transition-state theory on rev-vdW-DF2//r2SCAN+rVV10 gives the reaction [C4H7O]* + Mo(CO)6 → [C4H7O]Mo(CO)5* + CO at a full inhibitor layer of butanal (bound by butanal → C4H7O* + ½ H2; 5.6 per nm²) on bare TiN(100) (1.78 nm² cell, gas at 10 Pa) (remark: not checked against measurements; an unconfirmed saddle; the separated products may be too high; with estimated vibrations) a base-10 logarithm of the per-site net rate in s⁻¹ at 150 °C, assuming no competing reactions of -31.1, a base-10 logarithm of the per-site net rate in s⁻¹ at 250 °C, assuming no competing reactions of -25.6 and a base-10 logarithm of the per-site net rate in s⁻¹ at 350 °C, assuming no competing reactions of -21.7.
transition-state theory on r2SCAN+rVV10 gives the reaction O-H* + HfCp(NMe2)3 → O-Hf(C5H5)(NMe2)2* + HNMe2 (HfCp(NMe2)3 = (cyclopentadienyl)tris(dimethylamido)hafnium) at a full inhibitor layer of trimethoxy(phenyl)silane (bound by SiPh(OMe)3 + H* → SiC8H11O2* + CH4O; 2.5 per nm²), less one molecule per cell, on OH-terminated amorphous HfO$_2$ (6.7 OH nm⁻²) (1.19 nm² cell, gas at 10 Pa) (remark: not checked against measurements; a surface atom is drawn up, over an unknown barrier; an unconfirmed saddle; one patch of a glass that a learned potential made; the reference layer relaxed to a lower form; the top may be a constrained point on the way into the layer; with estimated vibrations) a base-10 logarithm of the per-site net rate in s⁻¹ at 150 °C, assuming no competing reactions of -8.4, a base-10 logarithm of the per-site net rate in s⁻¹ at 250 °C, assuming no competing reactions of -7.7 and a base-10 logarithm of the per-site net rate in s⁻¹ at 350 °C, assuming no competing reactions of -7.2.
transition-state theory on optB88-vdW//r2SCAN+rVV10 gives the reaction O-[C5H10F3Si]* + Ru(EtCp)2 → O-Ru(EtCp)* + [C5H10F3Si]EtCp (Ru(EtCp)2 = bis(ethylcyclopentadienyl)ruthenium) at a full inhibitor layer of (dimethylamino)dimethyl(3,3,3-trifluoropropyl)silane (bound by SiMe2(C2H4CF3)(NMe2) + H* → SiC5H10F3* + C2H7N; 2.1 per nm²), less one molecule per cell, on OH-terminated amorphous SiO$_2$ (4.1 OH nm⁻²) (1.45 nm² cell, gas at 10 Pa) (remark: not checked against measurements; a higher saddle may lie on the way; an unconfirmed saddle; one patch of a glass that a learned potential made; the separated products may be too high; the slab has a lower form; with estimated vibrations) a base-10 logarithm of the per-site net rate in s⁻¹ at 150 °C, assuming no competing reactions of -34.0, a base-10 logarithm of the per-site net rate in s⁻¹ at 250 °C, assuming no competing reactions of -26.4 and a base-10 logarithm of the per-site net rate in s⁻¹ at 350 °C, assuming no competing reactions of -22.7.
transition-state theory on r2SCAN+rVV10 gives the reaction [C4H9S]* + TiI4 → I* + [C4H9S]TiI3 at a full inhibitor layer of butanethiol (bound by BuSH → C4H9S* + ½ H2; 6.1 per nm²) on clean (111) surface of copper (1.48 nm² cell, gas at 10 Pa) (remark: not checked against measurements; a higher saddle may lie on the way; an inhibitor lifts off the surface, over an unknown barrier; from a constrained structure, not a true saddle; includes a rearrangement of the surface; the separated products may be too high; the top may be a constrained point on the way into the layer; with estimated vibrations) a base-10 logarithm of the per-site net rate in s⁻¹ at 250 °C, assuming no competing reactions of -21.0, a base-10 logarithm of the per-site net rate in s⁻¹ at 400 °C, assuming no competing reactions of -16.5 and a base-10 logarithm of the per-site net rate in s⁻¹ at 550 °C, assuming no competing reactions of -13.5.